Computed values

Crystal; Case; Method; Remark; Result
silicon; Si vacancy next to a substitutional Sn impurity, overall spin moment 1 μB when the defect charge is +1, 2 μB when it is 0; DD-r2SCAN; "it has rearranged away from the named sites; the spin is unsure; such values missed their lab check"; "relaxation energy (charge +1, from the geometry of charge 0) 0.03 eV; Huang Rhys factor (charge +1, from the geometry of charge 0) 1.0; effective phonon energy (charge +1, along the +1/0 configuration coordinate) 25 meV; relaxation energy (charge 0, from the geometry of charge +1) 0.03 eV; Huang Rhys factor (charge 0, from the geometry of charge +1) 1.1; effective phonon energy (charge 0, along the +1/0 configuration coordinate) 27 meV"
gaseous Zr(NMe2)2; name: bis(dimethylamido)zirconium; r2SCAN-D4//ωB97X-D3(BJ); not checked against measurements; anion vertical detachment energy 0.35 eV
O interstitial in amorphous In-Ga-Zn-O (In:Ga:Zn = 3:2:1); site hosting a peroxo group at defect charge 0, one O bound to two In (2.13, 2.27 Å) and the other to three In (2.23, 2.25, 2.34 Å); HSE; "a learned potential made the glass; not checked against measurements, and a related check on crystals missed; one site in one model"; transition level above valence band (0/-2) 1.47 eV
an isolated pair of neutral S and Mo atoms; lowest electronic state found, spin-unrestricted; scalar-relativistic CCSD(T); "less sure, as one determinant describes the pair poorly; unlike r2SCAN's"; net number of unpaired spins (1.8 Å apart) 2
Ge–O scission in SiGe oxide by F⁻(aq) (cluster model: Ge(OH)₂F-OSiH₃); associative attack at 1 molar etchant, with 3 more water molecules included explicitly; ωB97M-V/SMD//B3LYP-D4; "this method missed its lab check; the change with temperature is unreliable"; "Gibbs energy barrier at 80 °C (largest rise from the reactants or any minimum reached first) 57.3 kJ/mol; log10 of the Eyring rate per bond in s⁻¹ (80 °C, 1 mol/L of etchant) 4.4"
a-InGaZnO (In:Ga:Zn = 5:1:6); "In atom (bonded to 6 O; 2.61 Å from the defect) at interstitial H (charge -1; as a hydroxyl; nearest metals In at 2.6 Å, In at 2.7 Å, In at 2.7 Å, Zn at 2.8 Å and Ga at 2.9 Å)"; HSE06 on r2SCAN geometries; "such values missed their lab check, which had only other elements; a learned potential made the glass; metals trap two of the electrons, and in HSE06 such forms are almost never as stable as charge +1; includes a lasting rearrangement of the glass"; quadrupole coupling C_Q of ¹¹⁵In 145 MHz
dissociation of [CrF₄(H₂O)₂]⁻ into [CrF₄(OH)(H₂O)]²⁻ and H⁺ in water; -; PBE0-D3(BJ)/SMD//B3LYP-D4 with 12 explicit outer waters; "the same calculation in ωB97M-V/SMD missed its lab check; the method's mean absolute error on like measurements is 2.2 log units"; pKa at 25 °C 9.1
a-SiO₂ with an OH site density of 4.1 sites/nm²; "reaction [C4H9O3P]H* + MoO2Cl2 → [C4H9O3P]MoO2Cl* + HCl at a full inhibitor layer of butylphosphonic acid (bound by BuPO3H2 + OH* → PC4H10O3* + H2O; 3.4 per nm²), simulation cell cross-section 1.45 nm²"; r2SCAN+rVV10; "not checked against measurements; one patch of a glass that a learned potential made; the slab has a lower form"; "transition-state energy (relative to the separated reactants) -0.43 eV; activation barrier (from the adsorbed state) 0.45 eV"